Computed values

Within r²SCAN, Ba2W3O10 [C2/m] is found to have a volume per atom of 13.5 Å³ per atom.